Computed values

Crystal  Space group  Functional  Elastic Debye temperature θD [K]
Y4AsTe3  Cmmm, #65  r2SCAN  270.1
AuAgS4  P2/c, #13  PBEsol  233.7